{"compound": "Ga2SbN2As", "space_group": "P3m1", "method": "r²SCAN", "crystallographic density Dx [g cm⁻³]": 5.851, "mean distance to the closest neighbouring atom [angstrom]": 2.138, "unit-cell parameter a [angstrom]": 3.797, "lattice parameter c [angstrom]": 8.276, "mean distance d_avg of the 4 nearest atoms from the Sb site [angstrom]": 2.183}